Simulation summary

Q: What does PET-OMat-S (machine-learned potential) give for the point defect $\mathrm{V_{Te}}^{0}$ (next to 3 Pb and 3 Sn) in MgPb$_{3}$Sn$_{2}$Te$_{6}$ (space group P$\bar{1}$, triclinic) (supercell size: 36 atoms, reference: pure elements)?
A: The defect formation energy is 1.9 eV.

Task: estimate the PBEsol result for Sb substituting for Bi in Pd3Bi2S2 (space group I213) (1 in 8).
Answer: substitution energy 0.0 eV

Q: What does MS0 give for Cs$_{2}$TlSb (space group P2$_{1}$/m, monoclinic) (remark: doubtful)?
A: The mean electron mass is 0.79 m_e.

Q: What does HSE06 give for the point defect $\mathrm{P_{C}}$ (site 3 of 8) in Ti$_{3}$Si$_{5}$C$_{8}$ (space group Pm, monoclinic) (1/16 substitution)?
A: The substitution energy is 1.4 eV.